the RuF₃ adsorbate on Ru(0001) was studied in rev-vdW-DF2 (remark: some starts fell apart, so it may be short-lived), where its zero-point energy change on adsorption equals 0.05 eV, its net Bader charge on the adsorbate equals -0.82 e, its work function change on adsorption (one adsorbate per 1.02 nm²) equals 0.88 eV and its highest harmonic wavenumber of the adsorbate equals 607 cm-1.